Calculated properties

At the ωB97X-D3(BJ) level, gaseous SiCl2(OCH3)(CH2CH2CH3) shows a dipole moment of 1.22 D. At the RPBE ΔSCF on r2SCAN+rVV10 geometries level, a surface Al atom (bonded to 6 Ru and 3 Al, and to S of the adsorbate; level with the adsorbate-free surface's top heavy atom) beside reacted H2S (split into S (on Al and Ru) and 2 × H (on Ru)) on bare RuAl (110) substrate (at a coverage of 1.00/nm²) (remark: its lab check passed, but had no case like this; other products may be lower) shows a core-level Al 2p3/2 binding-energy shift (relative to the substrate's own line) of 0.50 eV. According to rev-vdW-DF2, the reaction SiHCl* → SiCl* + H* on Mo(110) (remark: this method missed its lab check) has an activation barrier from the adsorbed reactant of 0.13 eV. According to harmonic transition-state theory on optB88-vdW//rev-vdW-DF2, the reaction Pt(MeCp)(CH3)3* → Pt(MeCp)(CH3)2* + CH3* on Si-terminated PtSi(011) (axes b < a < c) (remark: the same calculation in rev-vdW-DF2 missed its lab check on barriers) has a log10 of the forward rate constant in s⁻¹ (200 °C) of 7.5, a log10 of the forward rate constant in s⁻¹ (300 °C) of 8.4, a log10 of the forward rate constant in s⁻¹ (400 °C) of 9.1, a log10 of the backward rate constant in s⁻¹ (300 °C, per site at unit coverages) of -15.3 and a log10 of the reaction probability per collision from the gas (300 °C) of -0.6.